the study of adsorption in HSE06 (starting from r²SCAN's structures) predicts that the (31-1) surface of Zr4Ga2S [C2/m] has an E_ads(H) from HSE06 of -1.35 eV.

the study of adsorption in HSE06 (starting from r²SCAN's structures) predicts that the (013) surface of orthorhombic BCr₂ has an E_ads(H) from HSE06 of -0.89 eV, an E_ads(N) from HSE06 of -0.95 eV and an E_ads(H) − E_ads(N) (HSE06) of 0.06 eV.

the study of adsorption in HSE06 (starting from r²SCAN+rVV10's structures) predicts that the (010) surface of AsLiSe₂ [Cc] (remark: at this coverage) has an E_ads(H) from HSE06 of 1.03 eV.

the study of adsorption in HSE06 (starting from r²SCAN's structures) predicts that the (102) surface of As₃NaRh₄ [P4/mmm] has an E_ads(H) from HSE06 of -0.162 eV.

the study of adsorption in HSE06 (starting from r²SCAN's structures) predicts that the (001) surface of scheelite-type LuO₄V [I4₁/a] has an E_ads(H) from HSE06 of -0.41 eV.

the study of adsorption in HSE06 (starting from r²SCAN's structures) predicts that the (10-10) surface of Th5Pb3Ge [P63/mcm] has an E_ads(H) from HSE06 of -0.80 eV, an E_ads(S) from HSE06 of -2.92 eV and an E_ads(H) − E_ads(S) (HSE06) of 2.12 eV.

the study of adsorption in HSE06 (starting from r²SCAN's structures) gives the (010) surface of AlO₄Sb [Cmmm] (remark: at this coverage) an E_ads(H) from HSE06 of 1.26 eV.

the study of adsorption in HSE06 (starting from r²SCAN's structures) predicts that the (010) surface of Cu₆In₆Na [Immm] has an E_ads(H) from HSE06 of -0.191 eV.

the study of adsorption in HSE06 (starting from r²SCAN's structures) predicts that the (110) surface of CuNbO3 [C2/m] has an E_ads(H) from HSE06 of 0.32 eV.

the study of adsorption in HSE06 (starting from r²SCAN's structures) predicts that the (010) surface of MgO₂Zn [Pmc2₁] (remark: at this coverage) has an E_ads(H) from HSE06 of 0.40 eV.

the study of adsorption in HSE06 (starting from r²SCAN's structures) predicts that the (100) surface of CaSiSr [Pnma] (slab: large) (remark: at this coverage) has an E_ads(H) from HSE06 of 0.19 eV.

the study of adsorption in HSE06 (starting from r²SCAN's structures) predicts that the (121) surface of Au₂Cu₃ [P4/m] has an E_ads(H) from HSE06 of -0.19 eV, an E_ads(S) from HSE06 of -0.90 eV and an E_ads(H) − E_ads(S) (HSE06) of 0.71 eV.

the study of adsorption in HSE06 (starting from r²SCAN+rVV10's structures) predicts that the (0001) surface of BiMg₂N [R-3m] has an E_ads(H) from HSE06 of -0.38 eV.

the study of adsorption in HSE06 (starting from r²SCAN's structures) gives the (20-1) surface of As₂Nb [C2/m] an E_ads(H) from HSE06 of -0.18 eV, an E_ads(S) from HSE06 of -0.51 eV and an E_ads(H) − E_ads(S) (HSE06) of 0.33 eV.

the study of adsorption in HSE06 (starting from r²SCAN's structures) gives the (01-12) surface of Ba₄CeMn₃O₁₂ [R-3m] an E_ads(H) from HSE06 of -1.53 eV.

the study of adsorption in HSE06 (starting from r²SCAN's structures) predicts that the (10-10) surface of AlNTi₂ [P6₃/mmc] has an E_ads(H) from HSE06 of -0.87 eV, an adsorption energy E_ads of OH calculated with the HSE06 hybrid functional of -1.775 eV and a ΔE_ads(H) − ΔE_ads(OH) (HSE06) of 0.90 eV.

the study of adsorption in HSE06 (starting from r²SCAN's structures) gives the (110) surface of LiAlSi [F-43m] (remark: at this coverage) an E_ads(H) from HSE06 of -0.11 eV.

the study of adsorption in HSE06 (starting from r²SCAN's structures) gives the (111) surface of C₂Sm₂Te [C2/m] (slab: large) an E_ads(H) from HSE06 of 0.16 eV.

the study of adsorption in HSE06 (starting from r²SCAN's structures) gives the (11-1) surface of La₂MgRu₂ [C2/c] an E_ads(H) from HSE06 of -1.133 eV.

the study of adsorption in HSE06 (starting from r²SCAN's structures) gives the (0001) surface of MnN [R3m] an E_ads(H) from HSE06 of -1.55 eV.

the study of adsorption in HSE06 (starting from r²SCAN's structures) predicts that the (010) surface of CdCu₂S₃SiTe [Cm] (remark: at this coverage) has an E_ads(H) from HSE06 of 0.87 eV.

the study of adsorption in HSE06 (starting from r²SCAN's structures) predicts that the (210) surface of CuGeNb [Pnma] has an E_ads(H) from HSE06 of -0.602 eV, an adsorption energy E_ads of CO calculated with the HSE06 hybrid functional of -1.46 eV and a ΔE_ads(H) − ΔE_ads(CO) (HSE06) of 0.86 eV.

the study of adsorption in HSE06 (starting from r²SCAN's structures) gives the (111) surface of SZn₂Zr₄ [Fd-3m] an E_ads(H) from HSE06 of -1.28 eV, an E_ads(N) from HSE06 of -2.76 eV and an E_ads(H) − E_ads(N) (HSE06) of 1.49 eV.

the study of adsorption in HSE06 (starting from r²SCAN+rVV10's structures) gives the (100) surface of Ag₂CdGeSe₂Te₂ [C2] an E_ads(H) from HSE06 of 1.13 eV.

the study of adsorption in HSE06 (starting from r²SCAN's structures) predicts that the (010) surface of Bi₃HfZr₂ [Cmcm] has an E_ads(H) from HSE06 of -0.97 eV.

the study of adsorption in HSE06 (starting from r²SCAN's structures) gives the (20-1) surface of AsGeW [C2/m] an E_ads(H) from HSE06 of -0.56 eV.

the study of adsorption in HSE06 (starting from r²SCAN's structures) predicts that the (010) surface of wurtz-stannite CdCu₂S₄Si has an E_ads(H) from HSE06 of 1.54 eV.

the study of adsorption in HSE06 (starting from r²SCAN's structures) predicts that the (01-1) surface of CuFe₂O₁₂V₃ [P-1] (slab: large) has an E_ads(H) from HSE06 of -2.67 eV.

the study of adsorption in HSE06 (starting from r²SCAN+rVV10's structures) gives the (101) surface of SrGaAlTe4 [P4/nbm] (slab: large) an E_ads(H) from HSE06 of 0.49 eV.

the study of adsorption in HSE06 (starting from r²SCAN's structures) predicts that the (110) surface of Ag₂Au₄Sr [I4/mmm] has an E_ads(H) from HSE06 of -0.06 eV, an E_ads(Cl) from HSE06 of -1.33 eV and an E_ads(H) − E_ads(Cl) (HSE06) of 1.27 eV.

the study of adsorption in HSE06 (starting from r²SCAN+rVV10's structures) gives the (010) surface of CsTe₃YZn [Cmcm] (remark: at this coverage) an E_ads(H) from HSE06 of 1.76 eV.

the study of adsorption in HSE06 (starting from r²SCAN's structures) predicts that the (110) surface of thortveitite-type Ca2As2O7 [C2/m] has an E_ads(H) from HSE06 of 0.80 eV.